Simulation summary

* Fe3Al (P63/mmc), (10-11) surface, 9.0 Å film: BLYP DOS near EF (about ±0.2 eV) 0.904 states/eV per atom, spin polarisation near the Fermi level -47.59 %, highest spin magnetic moment among all atomic sites 2.542 μ_B
* ZrVMoGe2 (Pmc21): hybrid DFT (HSE06) DOS near EF (about ±0.4 eV) 0.502 states/eV per atom, GH 94.19 GPa, Young's modulus (Voigt–Reuss–Hill average) 239.7 GPa, highest zone-center phonon frequency of the computed cell 314.4 cm-1, excess enthalpy over a mechanical mixture of P4/mbm V₂MoGe₂ and P4/mbm Zr₂MoGe₂ 77.98 meV/atom, polycrystalline Poisson's ratio ν (Hill average) 0.272
* Al₄As₃Sb (I2₁2₁2₁), neutral Sb-site vacancy, 32-atom simulation cell: hybrid DFT (HSE06) (remark: doubtful) theoretical width of the largest electronic gap close to EF 0.285 eV
* Pd₃S₄ (Fd3̄m), Cl at the S position, substitution level 1/32: OFR2 DOS near EF (about ±0.4 eV) 0.470 states/eV per atom
* PtV₄ (R3̄m): PET-MAD-S 1.6 (machine-learned potential) frequency of the lowest Γ-point optical mode (negative values denote imaginary frequencies) 152.3 cm-1
* ferrous pyrophosphate, film, in (010) orientation,, thickness: approx. 12 Å: DFT (r2SCAN) IP 4.13 eV
* InTi₂N MAX phase, Rh at the In position, substitution level 1/8: r2SCAN+SOC DOS near EF (about ±0.4 eV) 0.486 states/eV per atom
* MoV₂B₄(100) surface (Immm), t_film = 7.5 Å: hybrid DFT (HSE06) (remark: doubtful: it includes the strain energy of another functional's geometry) surface energy σ 3.73 J m⁻²
* Mo3Cr (P4/mmm): PET-OMat-S (machine-learned potential) GH 102.2 GPa, Young's modulus (Voigt–Reuss–Hill average) 268.2 GPa, elastic constant C11 417.7 GPa, elastic constant C12 144.3 GPa, elastic constant C13 149.0 GPa, elastic constant C33 422.4 GPa
* Al₂Pt₂Ba (I4/mmm): DFT (LDA) (remark: doubtful: it includes the strain energy of another functional's geometry) E_f -0.88 eV per atom
* TiAgIn, (11-20) film, about 9 Å thick, with Mg for the outermost Ag: hybrid DFT (HSE06) (remark: doubtful) workfunction 3.88 eV
* orthorhombic AgCNS (Pnnm), Te at the Ag position, substitution level 1/8: hybrid DFT (HSE06) (remark: doubtful: it includes the strain energy of another functional's geometry) energy of substitution 1.90 eV